| formula | symmetry | method | computed band gap [eV] |
|---|---|---|---|
| AlAs4Ga7Sb4 | Pm | r2SCAN | 0.0 |